DFT results

Task: estimate the r2SCAN+rVV10 result for the reaction Hf(NMe2)4 → C8H23HfN4* + H* (by C-H scission; Hf(NMe2)4 = tetrakis(dimethylamido)hafnium) at a full inhibitor layer of diethyl disulfide (bound by Et2S2 → 2 C2H5S*; 2.5 per nm²) on bare Ru(0001) (1.57 nm² cell) (remark: the inhibitors move aside, over an unknown barrier).
Answer: Bader charge of the reacting Ru atom at the transition state 0.07 e, Bader charge of the reacting C atom at the transition state 0.35 e and Bader charge of the reacting H atom at the transition state -0.13 e